DFT results

When Mg2Ca2AsSe2Cl in #44 is calculated with PET-OMAD-S (machine-learned potential), the Hill shear modulus is 29.62 GPa, the aggregate Young's modulus Y (VRH) is 73.43 GPa, the maximum zone-centre vibrational frequency of the computational cell is 277.1 cm⁻¹, the ΔH_mix relative to Ca4AsSe2Cl (I4/mmm) and Mg4AsSe2Cl (I4/mmm) is 28.34 meV per atom, the Hill-averaged Poisson ratio is 0.240 and the polycrystalline longitudinal sound velocity is 4.903 km/s.
We ran PET-MAD-S 1.6+D3(BJ) (machine-learned potential) on ordered Na0.5Li1.5Se in #115 and found that its average volume per atom is 19.4 A^3/atom.
We ran DD-PBE0 on ordered AlP0.2Sb0.8 in #82 and found that its theoretical band gap Eg is 1.62 eV.
We ran HSE03 on InAl4AsSb4 in R3m and found that its theoretical Eg^dir is 0.387 eV.
When BiSbAs2 in #160 (+1% uniaxial strain along [1-100]) is calculated with HSEsol, the theoretical band gap Eg is 0.00 eV.
We ran PET-OMat-S+D3(BJ) (machine-learned potential) on In4NSbPAs in Cm and found that its wavenumber of the lowest-lying optical phonon at the Brillouin zone centre (negative if imaginary) is 35.41 cm⁻¹.
We ran DFT-LDA on ordered In0.5Ga0.5S in #11 (+1.6% biaxial strain in the (010) plane) and found that its elastic strain energy is 1.716 meV per atom and its direction-averaged in-plane stress σip (positive for tension) is 0.761 GPa.
When AcSCl in F-43m (+0.5% biaxial strain in the (111) plane) is calculated with HSE06 hybrid DFT (remark: without LO-TO splitting), the highest phonon wavenumber at q = 0 (without LO–TO splitting) is 220 cm⁻¹.
We ran HSE12 on TaBa2O4 in #139 (at 2 GPa) and found that its wavenumber of the lowest-lying optical phonon at the Brillouin zone centre (negative if imaginary) is 89.00 cm⁻¹.
We ran HSE06 hybrid DFT on Zr2CaSO8 in #65 and found that its density is 4.676 g/cm3, its mean NN distance is 1.827 angstrom, its lattice constant a is 6.348 angstrom, its lattice constant b is 6.670 angstrom, its lattice parameter c is 6.418 angstrom and its average distance from the S site to its 6 nearest neighbors is 1.675 angstrom.
When Cu2Y2Zn2As3P in #8 is calculated with PET-MAD-S 1.6 (machine-learned potential), the Hill shear modulus is 36.27 GPa, the aggregate Young's modulus Y (VRH) is 94.88 GPa, the Hill-averaged Poisson ratio is 0.308, the polycrystalline longitudinal sound velocity is 4.652 km/s, the transverse acoustic velocity vT in polycrystalline form is 2.450 km/s and the θD from elastic constants is 305.6 K.
When Pb2Cd4Se3STe2 in #5 is calculated with GGA-PBEsol, the enthalpy of formation is -0.38 eV per atom.
When rubidium hexafluorotantalate in #225 (+2% uniaxial strain along [001]) is calculated with HISS, the theoretical band gap Eg is 9.87 eV.
When ZnIrSr2C in #123 is calculated with MACE-MPA-0 (machine-learned potential), the average volume per atom is 24.2 A^3/atom.
When Sr2LaBiO6 in R-3 is calculated with mTASK (remark: doubtful), the harmonic average of the effective mass of holes over crystal directions is 1.028 m0.
We ran HSE06 hybrid DFT on AuLaBaS3 in #63 and found that its density is 6.058 g/cm3, its mean NN distance is 2.686 angstrom, its lattice constant a is 4.214 angstrom, its lattice constant b is 13.77 angstrom, its lattice parameter c is 10.76 angstrom and its average distance from the Au site to its 4 nearest neighbors is 2.547 angstrom.